Calculated properties

[transition-state theory on optB88-vdW//r²SCAN+rVV10] bare Cu(111), reaction [C4H9S]* + Si(NCO)4 → NCO* + [C4H9S]Si(NCO)3 at a full inhibitor layer of butanethiol (bound by BuSH → C4H9S* + ½ H2; 6.1 per nm²), 1.48 nm² cell, gas at 10 Pa (remark: not checked against measurements; a surface atom is drawn up, over an unknown barrier; an inhibitor lifts off the surface, over an unknown barrier; from a constrained structure, not a true saddle; the final products' energy is unknown; with estimated vibrations): log10 of the net rate per site in s⁻¹, ignoring competing reactions (150 °C) = -42.0, log10 of the net rate per site in s⁻¹, ignoring competing reactions (250 °C) = -34.3, log10 of the net rate per site in s⁻¹, ignoring competing reactions (350 °C) = -29.1
[transition-state theory on optB88-vdW//r²SCAN+rVV10] bare amorphous HfO2, reaction Ru(dmbd)(CO)3 → RuC9H10O3* (in which its C bonds to the surface's O; Ru(dmbd)(CO)3 = tricarbonyl(2,3-dimethylbutadiene)ruthenium), 1.19 nm² cell, gas at 10 Pa (remark: r2SCAN+rVV10 missed its lab check on sticking probabilities; one patch of a glass that a learned potential made; the product can fall back, so it assumes a further step that takes 1 s): log10 of the net rate per site in s⁻¹, ignoring competing reactions (150 °C) = -1.4, log10 of the net rate per site in s⁻¹, ignoring competing reactions (250 °C) = -4.3, log10 of the net rate per site in s⁻¹, ignoring competing reactions (350 °C) = -6.4, log10 of the net rate per site in s⁻¹, ignoring competing reactions (450 °C) = -7.8
[transition-state theory on optB88-vdW//r²SCAN+rVV10] bare Pt(111) surface, reaction HfCl4 → HfCl3* + Cl* at a full inhibitor layer of pyridine (bound by pyridine → C5H4N* + ½ H2; 4.2 per nm²), less one molecule per cell,, at a gas pressure of 10 Pa, in a 1.67 nm² simulation cell (remark: not checked against measurements; from a constrained structure, not a true saddle; the inhibitors move aside, over an unknown barrier; the product can fall back, so it assumes a further step that takes 1 s; the top may be a constrained point on the way into the layer; with estimated vibrations): log10 of the net rate per site in s⁻¹, ignoring competing reactions (150 °C) = 0.2, log10 of the net rate per site in s⁻¹, ignoring competing reactions (250 °C) = -2.2, log10 of the net rate per site in s⁻¹, ignoring competing reactions (350 °C) = -3.8
[transition-state theory on HSE06-D3(BJ)//r²SCAN+rVV10] hydroxylated (0001) surface of hexagonal La2O3 with 10.0 OH groups per nm², reaction [C4H9S]* + HfCl4 → Cl* + [C4H9S]HfCl3 at a full inhibitor layer of butanethiol (bound by BuSH + OH* → C4H9S* + H2O; 5.8 per nm²), at a gas pressure of 10 Pa, in a 1.20 nm² simulation cell (remark: not checked against measurements; a higher saddle may lie on the way; from a constrained structure, not a true saddle; other bonds change too; the slab has a lower form; the surface has many forms, and lower ones may exist; with estimated vibrations): log10 of the net rate per site in s⁻¹, ignoring competing reactions (150 °C) = -23.3, log10 of the net rate per site in s⁻¹, ignoring competing reactions (250 °C) = -19.3, log10 of the net rate per site in s⁻¹, ignoring competing reactions (350 °C) = -16.6
[transition-state theory on optB88-vdW//r²SCAN+rVV10] bare Ru(0001), reaction Hf(MeCp)2Me2 → Hf(MeCp)Me2* + MeCp* (Hf(MeCp)2Me2 = dimethylbis(methylcyclopentadienyl)hafnium) at a full inhibitor layer of butanethiol (bound by BuSH → C4H9S* + ½ H2; 5.7 per nm²), less one molecule per cell,, 1.57 nm² cell, gas at 10 Pa (remark: not checked against measurements; from a constrained structure, not a true saddle; the final products' energy is unknown; with estimated vibrations): log10 of the net rate per site in s⁻¹, ignoring competing reactions (150 °C) = -60.7, log10 of the net rate per site in s⁻¹, ignoring competing reactions (250 °C) = -49.7, log10 of the net rate per site in s⁻¹, ignoring competing reactions (350 °C) = -42.1
[transition-state theory on r²SCAN+rVV10] clean NiSi(010) (Pnma setting, b the shortest axis), reaction HfCp(NMe2)3 → Hf(C5H5)(NMe2)2* + NMe2* (with further changes of bonds; HfCp(NMe2)3 = (cyclopentadienyl)tris(dimethylamido)hafnium), at a gas pressure of 10 Pa, in a 1.13 nm² simulation cell (remark: this method missed its lab check on sticking probabilities; crowded by its periodic images; other bonds change too; the product can fall back, so it assumes a further step that takes 1 s; the slab has a lower form): log10 of the net rate per site in s⁻¹, ignoring competing reactions (150 °C) = -2.2, log10 of the net rate per site in s⁻¹, ignoring competing reactions (250 °C) = -2.2, log10 of the net rate per site in s⁻¹, ignoring competing reactions (350 °C) = -2.7, log10 of the net rate per site in s⁻¹, ignoring competing reactions (450 °C) = -4.9
[transition-state theory on optB88-vdW//r²SCAN+rVV10] bare TiC(100), reaction [C4H9S]* + Ru(EtCp)2 → EtCp* + [C4H9S]Ru(EtCp) (Ru(EtCp)2 = bis(ethylcyclopentadienyl)ruthenium) at a full inhibitor layer of butanethiol (bound by BuSH → C4H9S* + H*; 2.5 per nm²), less one molecule per cell,, 1.21 nm² cell, gas at 10 Pa (remark: not checked against measurements; no saddle was found; the products lie above the transition state; with estimated vibrations): log10 of the net rate per site in s⁻¹, ignoring competing reactions (150 °C) = -19.8, log10 of the net rate per site in s⁻¹, ignoring competing reactions (250 °C) = -14.1, log10 of the net rate per site in s⁻¹, ignoring competing reactions (350 °C) = -11.2
[transition-state theory on r²SCAN+rVV10] bare W(110), reaction C4H11O3Si* + H2 → Si(nBu)(OH)3 + H* at a full inhibitor layer of butyltrihydroxysilane (bound by Si(nBu)(OH)3 → SiC4H11O3* + ½ H2; 5.4 per nm²), 1.48 nm² cell, gas at 10 Pa (remark: this method missed its lab check on layers' densities and losses; a higher saddle may lie on the way; may be too slow, as its settled product isn't used): log10 of the net rate per site in s⁻¹, ignoring competing reactions (150 °C) = -19.2, log10 of the net rate per site in s⁻¹, ignoring competing reactions (250 °C) = -13.1, log10 of the net rate per site in s⁻¹, ignoring competing reactions (350 °C) = -9.2, log10 of the net rate per site in s⁻¹, ignoring competing reactions (450 °C) = -7.2